AlN2Y in P3m1 | LDA | directionally averaged hole effective mass (harmonic mean): 1.706 mₑ
Cd2SeTe in Cm, +1.5% [010] uniaxial strain | r²SCAN+D3(BJ) | directionally averaged hole effective mass (harmonic mean): 0.245 mₑ